Calculated properties

Calculations on BiS2 [P21] with r²SCAN+rVV10 yield an elastic constant C44 of 23.9 GPa, an elastic constant C55 of 27.9 GPa, an elastic constant C66 of 10.4 GPa, an elastic constant C15 of 0.0 GPa, an elastic constant C25 of 0.0 GPa and an elastic constant C35 of 0.1 GPa.
With r²SCAN, we obtain for intermetallic NbVMo4 [P4/mmm] a cell volume per atom of 16 Å³ per atom.